First-principles data

SrCaPt₃Zn (R3m), +1.5% uniaxial deformation along [11̄00] by PBEsol+SOC → computed band gap 0.00 eV
AgCuAl4 (R-3m) by HSE06 → computed band gap 0.00 eV
ScIn2N3 (Imm2) by HSE06 → computed band gap 2.09 eV
stannite Cu₂HgGeS₄ (I4̄2m), (110) in-plane biaxial strain of -0.5% by PBEsol → computed band gap 0.00 eV [measured: unstrained Cu2HgGeS4 (high-temperature orthorhombic, Pmn21): band gap = 1.6 eV]
Zn₄SSe₃ (P3m1), under an applied pressure of 6 GPa by DD-RSH-CAM → computed band gap 3.40 eV
half-Heusler ZrNiGe (F4̄3m), (001) in-plane biaxial strain of +3%, no out-of-plane cell relaxation by LDA (VWN) → computed band gap 0.52 eV
defect chalcopyrite CdAl₂Te₄ (I4̄) by HSE06@PBE → computed band gap 2.39 eV
Pb₃HgSe₂Te₂ (R3̄m) by HSE06 → computed band gap 0.65 eV